DFT results

Formula & Symmetry & Case & Functional & Remark & Result \\
\hline
ordered PbS0.25Se0.75 & Cmmm & - & DFT-HSE06 & - & calculated widest gap in the density of states around EF 0.742 eV; calculated gap between the highest occupied and lowest unoccupied levels 0.742 eV \\
LaRhNiP2 & P4/nmm & - & TM & doubtful: it includes the strain energy of another functional's geometry & formation energy from the elements -1.13 eV per atom \\
(100)-oriented ZrMoO4 surface & Cmmm & slab thickness = 13.4 Å & DFT-PBEsol & - & D(E) averaged from about 0.2 eV below to about 0.2 eV above EF 0.350 states/eV per atom; spin polarisation near the Fermi level 93.07 %; largest atomic spin magnetic moment 1.185 Bohr magnetons \\
Zr5Mo & P4/mmm & manganese atom occupying a zirconium lattice site (MnZr) (next to 4 Mo and 9 Zr), sublattice concentration 1/20 & DFT-PBEsol & - & D(E) averaged from about 0.4 eV below to about 0.4 eV above EF 1.385 states/eV per atom; spin polarisation near the Fermi level 0.15 %; total spin moment ms of the cell 0.370 Bohr magnetons; largest atomic spin magnetic moment 0.705 Bohr magnetons \\
AgPSe & Pnma & (100) surface, 12.3 Å film & DFT-HSE06 & doubtful: it includes the strain energy of another functional's geometry & surface energy γ 0.15 J/m² \\
TaCrB4 & P6/mmm & titanium atom occupying a chromium lattice site (TiCr), sublattice concentration 1/4 & DFT-PBEsol & - & length of lattice vector a 3.048 Å; cell parameter along the c axis 6.253 Å; mean dopant-site bond length (CN = 12) 2.306 Å; ΔV_atom/V_atom 1.347 % \\
PdSnF6 & P-31c & - & DFT (LDA) & doubtful: the average over energy may be far from the value at the Fermi level itself, and can even change the other way & D(E) averaged from about 0.4 eV below to about 0.4 eV above EF 0.615 states/eV per atom \\
Pa3P4 & I-43d & neutral hydrogen interstitial (H_i), periodic cell with 28 atoms & r2SCAN-L & - & D(E) averaged from about 0.4 eV below to about 0.4 eV above EF 1.379 states/eV per atom \\